Simulation summary

| Formula | Space group | System | Theory | Remark | Result |
|---|---|---|---|---|---|
| tetragonal Pt2TiSc3 | P4/mmm, #123 | - | MACE-MPA-0 (machine-learned potential) | - | K_0 108 GPa |
| tetragonal TiZrGe2O8 | I-4m2, #119 | 1 + 1 superlattice | HSE06 | - | D_calc 5.160 g/cm^3; mean nearest-neighbour distance 1.789 angstrom; cell parameter a 6.533 angstrom; c 6.219 angstrom; mean nearest-neighbour (NN) distance of zirconium for a coordination number of 8 2.193 angstrom; mean nearest-neighbour (NN) distance of titanium for a coordination number of 8 2.127 angstrom |
| Hf2Ni8AgHg | Pmn21 | 2 + 2 superlattice | mBEEF | - | N(E) within ~0.4 eV of E_F 0.673 states/eV per atom |
| tetragonal Zn2PdY3 | P4/mmm, #123 | - | PBEsol | - | computed bandgap 0.00 eV |
| VPdIr2Pt2 | Cm | 2 + 2 superlattice | r²SCAN+SOC | doubtful: it includes the strain energy of another functional's geometry | E_form -0.22 eV/atom |
| tetragonal InCuCoCr | P4/nmm, #129 | 1 + 1 superlattice | PET-OMat-S (machine-learned potential) | - | atomic volume 14.0 Å^3/atom |
| tetragonal RhCoNb6 | P-4m2, #115 | 2 + 2 superlattice | SevenNet-0 (machine-learned potential) | - | atomic volume 16.9 Å^3/atom |
| orthorhombic SnTiS4 | P2221, #17 | 2 + 2 superlattice | PET-OMat-S (machine-learned potential) | - | atomic volume 28.8 Å^3/atom |
| Nb6GeSb | P-4m2 | 2 + 2 superlattice | MS-B86bl | - | atomic volume 17.6 Å^3/atom |
| tetragonal Fe2CoMn | P4/mmm, #123 | 1 + 1 superlattice | PET-OMat-S (machine-learned potential) | - | E_form 0.04 eV/atom |
| orthorhombic TiZrGe4 | F222, #22 | 1 + 1 superlattice | PBEsol | - | atomic volume 16.6 Å^3/atom |
| ZnSnS2 | - | sheet, two layers, turned 180°, S over a hollow | r²SCAN+rVV10 | - | N(E) within ~0.2 eV of E_F 0.263 states/eV per atom; binding energy per unit area between the two layers 0.353 J m-2 |